Simulation summary

Compound, Case, Theory, Remark, Result
"thermal ALD of Ru on Ru(0001) from Ru(MeCp)2, then (CH3)2NNH2", "doses: 10 Pa for 2 s then 100 Pa for 10 s, with 5 s purges", a mean-field microkinetic model on optB88-vdW//rev-vdW-DF2 (worse than guessing on published processes), "this model missed its lab check; the model has no sink for the precursor's carbon, so any that stays limits growth; no growth of Ru, with solid C favoured; that may be false, as this functional puts deposition too far uphill", net Ru growth per cycle (100 °C) 0.00 atoms/nm²; net Ru growth per cycle (200 °C) 0.00 atoms/nm²; net Ru growth per cycle (300 °C) 0.00 atoms/nm²; net Ru growth per cycle (400 °C) 0.032 atoms/nm²
"AB-type thermal ALD cycle (A = RuH2(PF3)4, B = SiH3Cl) for RuSi on the Ru/Si termination of CsCl-type RuSi(110)", "doses: 10 Pa for 2 s then 100 Pa for 10 s, with 5 s purges", a mean-field microkinetic model on RPBE//rev-vdW-DF2 (worse than guessing on published processes), "this model missed its lab check; growth from the precursor alone may be false; some by-products' volatility is assumed; saturation is unsure, as dense layers rebuild the surface; no growth of RuSi; that may be false, as this functional puts deposition too far uphill", net Ru growth per cycle (100 °C) 0.00 atoms/nm²; net Si growth per cycle (100 °C) 0.00 atoms/nm²; net Ru growth per cycle (200 °C) 0.00 atoms/nm²; net Si growth per cycle (200 °C) 0.00 atoms/nm²; net Ru growth per cycle (300 °C) 0.00 atoms/nm²; net Si growth per cycle (300 °C) 0.00 atoms/nm²